1. Cu_Al substitution at the (112)[1-10] STGB in θ-CuAl2, 1.21 solutes per nm² of boundary: DFT-r2SCAN (remark: may include another fault beside the boundary; a lower structure may exist) closest Cu-Al approach 2.48 Å, shortest Cu-Cu contact 2.49 Å, normal expansion relative to the clean grain boundary -0.05 Å